First-principles data

formula  space group  case  theory  remark  result
Y₆CoBr₁₀  P1̄  (010) facet, d_slab = 8.0 Å  optB88-vdW  doubtful: it includes the strain energy of another functional's geometry  surface energy 0.24 J/m²
Mg₄GaHg₁₁Te₁₆  I4̄2m  -  MS-PBEl  -  calculated gap between filled and empty levels 0.000 eV
NbCoAl  Pnma  (100) facet, d_slab = 9.0 Å  r2SCAN+rVV10  -  density of states within about 0.2 eV of the Fermi level 0.822 states/eV per atom
MgAgF₄  P2₁/c  (001) facet, d_slab = 13.5 Å  LDA  doubtful: it includes the strain energy of another functional's geometry  surface energy 0.71 J/m²